Computed values

We ran DD-r²SCANH+SOC on Zn5S2SeTe2 (Cm) (under biaxial strain of -1% in the (001) plane) and found that its calculated E_g is 2.24 eV.

We ran HISS on SrZnWO5 (C2/c) and found that its calculated E_g is 4.84 eV.

When beta-hafnium molybdate (C2/c) ((001)-plane biaxial strain: +2%, cell clamped out of plane) is calculated with B3PW91, the calculated E_g is 4.56 eV.

We ran HSE12s on ZrCuIn (P63mc) (with the lattice vectors of ZrAuIn) and found that its calculated E_g is 0.00 eV.

We ran DSH on Cs3AuBr2 (I4/mmm) (on the lattice of Cs3AuI2) and found that its calculated E_g is 4.74 eV.

When Ca3ZnO4 (Cmmm) is calculated with DD-RSH-CAM, the calculated E_g is 6.12 eV.

We ran optB88-vdW on Cd5SSe4 (R3m) and found that its calculated E_g is 0.39 eV.

We ran hybrid DFT (HSE06) on Ga2CS (I-42d) and found that its calculated E_g is 2.53 eV.

When Ta4Ni7Ir (C2/m) is calculated with hybrid DFT (HSE06), the calculated E_g is 0.00 eV.

When RbBaSrO6Br (R3m) (with the lattice vectors of RbBaSrO6I) is calculated with DD-r²SCANH, the calculated E_g is 4.30 eV.

We ran DFT (LDA) on fluorine (F) (Fmmm) (pressure: 1 GPa) and found that its calculated E_g is 1.15 eV.

We ran DD-RSH-CAM on Ga2SiSe (I-42d) (with the lattice vectors of Ga2SiTe) and found that its calculated E_g is 1.13 eV.

When SrSnZnSb2 (Cmc21) is calculated with optB88-vdW, the calculated E_g is 0.00 eV.

When NbMo (Amm2) is calculated with hybrid DFT (HSE06), the calculated E_g is 0.00 eV.

We ran hybrid DFT (HSE06) on Li2PbS3 (Imm2) and found that its calculated E_g is 1.94 eV.

When Ti3Zn2Ga (Cmmm) is calculated with SOGGA, the calculated E_g is 0.00 eV.

When LiIn2SbTe2 (I-4m2) (+0.75% biaxial strain in the (110) plane) is calculated with PBEsol+D3(BJ), the calculated E_g is 0.44 eV.

We ran GW (G₀W₀@HSE06) on Mg2Zn4Se5Te (P3m1) and found that its calculated E_g is 2.24 eV.

When wurtzite CdSe (P63mc) is calculated with PBEsol+D3(BJ), the calculated E_g is 0.56 eV. In experiments on it, the band gap is 1.73 eV (bulk).

When In2CuAg (Pm) is calculated with WC, the calculated E_g is 0.00 eV.

When Li2MgHgBi2 (P-4m2) is calculated with hybrid DFT (HSE06), the calculated E_g is 0.00 eV.

We ran hybrid DFT (HSE06) on Al2PSb (Pmc21) (uniaxial strain ∥ [001]: +2.4%, transverse dimensions constant) and found that its calculated E_g is 1.48 eV.

When Pb4Se2STe (Pm) is calculated with DFT (r2SCAN) (remark: doubtful: it relaxed to a cell whose proportions differ from the given one's by over 8%), the calculated E_g is 0.99 eV.

When NaTlS (P3m1) is calculated with DD-r²SCANH, the calculated E_g is 2.70 eV.

We ran DFT (LDA) on Cs2ZnF5 (P4/mmm) and found that its calculated E_g is 0.00 eV.

When K2H2SSe (Pm) is calculated with revPBE0, the calculated E_g is 4.97 eV.

When IrO2 (P42/mnm) (+2% uniaxial strain along [100]) is calculated with vdW-DF-cx, the calculated E_g is 0.00 eV. Measurements on unstrained IrO2 (rutile, P42/mnm) find a band gap of 0 eV (metallic, no gap).

When HfTiSe4 (Pmn21) is calculated with hybrid DFT (HSE06), the calculated E_g is 0.74 eV.

We ran r²SCAN+rVV10 on Mg5ZnTe6 (P-31m) (-2% [0001] uniaxial strain) and found that its calculated E_g is 0.16 eV.

When Ti3S4Se2 (P3m1) (on the lattice of Hf3S4Se2) is calculated with HSE06+D3(BJ), the calculated E_g is 0.71 eV.

We ran HISS+SOC on TiAl2Si (I4/mmm) and found that its calculated E_g is 0.00 eV.

We ran mTASK on trigonal silver dicyanamide (AgC2N3) and found that its calculated E_g is 4.73 eV.